Simulation summary

## LaPd2Al in Pnma, (101) surface
r2SCAN meta-GGA results
electron work function: 2.8 eV

## Ba2Rh in Fm-3m, (110) surface
r2SCAN+rVV10 results
specific surface energy: 0.6 J/m2

## BaIrGa in P4/nmm, No. 129
r2SCAN+rVV10 results
total magnetic moment per atom: 0.0 μB per atom

## CuNbF6 in R-3
r2SCAN meta-GGA results
total magnetic moment per atom: 0.0 μB per atom

## GaTi4VO12(110) slab in Cmm2, No. 35
r2SCAN+rVV10 results
depth of the valence band maximum below the vacuum level in semilocal DFT: 7.83 eV
depth of the conduction band minimum below the vacuum level in semilocal DFT: 6.36 eV

## SnSe grown at 700 °C (anion share 0.9) with K at a doping level of 10^18.5 cm⁻³
Our DFT code (r2SCAN) results
log10 hole carrier concentration (cm-3): 20.35
log10 of the compensating charge density in e/cm³: 15.66
dopant supersaturation: -0.221 eV

## SrCaZnF6 in Cmc21, No. 36
r2SCAN+U, scaled to measurement results
photoluminescence (PL) emission energy of divalent manganese from r2SCAN with a Hubbard U correction: 1.95 eV

## AlSb, doped with 10^19.15 cm⁻³ Cd, grown at 700 °C with anion share 0.8
VASP (PBEsol with hybrid band edges) results
log10 hole carrier concentration (cm-3): 19.14
acceptor level above the valence band maximum: 0.0381 eV
dopant supersaturation: -0.0451 eV

## Hf2Bi in C2/m, (001) surface
r2SCAN+rVV10 results
electron work function: 3.9 eV

## complex of one Mg impurity and an adjacent vacancy (CN = 4 vacant site) in polar-phase HfO2 with Δμ(O) = −3 eV
VASP (HSE06 single points, Freysoldt) results
remark: Fermi level 2 eV below the conduction edge
formation energy: 2.58 eV

## CaAcAgSi2 in Cmcm, No. 63
r2SCAN meta-GGA results
total magnetic moment per atom: 0.0 μB per atom

## Hg3PCl3 in P-3m1, No. 164
r2SCAN meta-GGA results
total magnetic moment per atom: 0.0 μB per atom